Simulation summary

Calculations on Ga6P5As [P31m, No. 157] with DFT (PBEsol) yield a formation energy of -0.38 eV per atom.

Calculations on Al2Ta2Hf [P4/mbm, No. 127] with DFT (PBEsol) yield a formation energy of -0.23 eV per atom.

With PET-OMAD-S (machine-learned potential), we obtain for ordered YSc2In0.5Ga0.5C [I4/mmm, No. 139] a formation energy of -0.65 eV per atom.

Calculations on an isolated sheet of ordered In0.875Ga0.125Se [R3m, No. 160] (1L) with r2SCAN+rVV10 yield a formation energy of -0.60 eV per atom.